Crystal	Symmetry	Functional	Result
monoclinic Cs3PO3S	No. 11	r2SCAN meta-GGA	theoretical density 4.01 g/cm^3; formation energy ΔEcp relative to the most competing phases 33 meV atom⁻¹; atomisation energy per atom 4.19 eV atom⁻¹
trigonal potassium chromium trifluoride (KCrF3)	No. 152	r2SCAN+U	theoretical density 3.37 g/cm^3; formation energy ΔEcp relative to the most competing phases 45 meV atom⁻¹
monoclinic CuN2H6Br	No. 15	r2SCAN+rVV10	theoretical density 2.71 g/cm^3; formation energy ΔEcp relative to the most competing phases 21 meV atom⁻¹; atomisation energy per atom 3.36 eV atom⁻¹
cubic aluminum actinium oxide (AlAcO3)	No. 221	DFT (PBE)	theoretical density 8.54 g/cm^3; formation energy ΔEcp relative to the most competing phases 26 meV atom⁻¹; atomisation energy per atom 6.54 eV atom⁻¹